r²SCAN+D3(BJ)-ATM predicts that neutral H at an interstitial site (H_i) in CsGeO6I (P312, No. 149) (27-atom host supercell) has a net spin moment of the cell of 1 μB and a largest spin moment on one atom of 0.172 μB.
r2SCAN predicts that Rh-site Ag (AgRh) (12-fold site) in Rh3Al (P4/mbm, No. 127) (site fraction 1/24) has a lattice constant a of 5.209 Å, a lattice constant c of 4.062 Å, a mean distance from the doped site to its 12 nearest neighbours of 2.755 Å and a change in volume per atom of 0.769 %.
PBEsol gives Ba2ScO4(100) (I4/mmm, No. 139) (film 6.2 angstroms in thickness) a density of states within about 0.2 eV of the Fermi level of 1.074 states/eV per atom.
HSE06 predicts that zircon-type LuCrO4(110) (film 7.4 angstroms in thickness) has a spin polarisation near the Fermi level of 100 % and a largest spin moment on one atom of 1.607 μB.